First-principles data

## VWRhIr (space group I-4m2)
r2SCAN results
remark: metallic, and in good metals electrons carry most of the heat
bulk modulus divided by modulus of rigidity: 2.10
vl: 5.69 km/s
shear wave velocity: 3.07 km/s
Debye sound velocity vD: 3.43 km/s
T_Debye: 422 K
κ_min: 1.1 W/m·K

## Zr5NbRu4 (space group P4/mmm)
r2SCAN results
remark: metallic, and in good metals electrons carry most of the heat
bulk modulus divided by modulus of rigidity: 2.20
vl: 5.62 km/s
shear wave velocity: 2.99 km/s
Debye sound velocity vD: 3.34 km/s
T_Debye: 380 K
κ_min: 0.94 W/m·K

## PrTmS3 (space group P21/m)
r2SCAN results
bulk modulus divided by modulus of rigidity: 2.02
vl: 4.84 km/s
shear wave velocity: 2.64 km/s
Debye sound velocity vD: 2.95 km/s
T_Debye: 309 K
κ_min: 0.70 W/m·K

## CaFeV(P2O7)2 (space group P1)
r2SCAN+U results
bulk modulus divided by modulus of rigidity: 1.60
vl: 6.00 km/s
shear wave velocity: 3.50 km/s
Debye sound velocity vD: 3.89 km/s
T_Debye: 492 K
κ_min: 1.3 W/m·K